DFT results

TiMn2Ni4Al [P4/mmm] by DFT (r2SCAN) => calculated electronic band gap 0.00 eV
Ac2BiSb [R-3m, #166] by r²SCAN+rVV10 => crystallographic density D_x 8.22 g/cm³, energy above the convex hull of competing phases 1 meV atom⁻¹, energy of cohesion 4.65 eV per atom, DOS at E_F 0.03 per eV per atom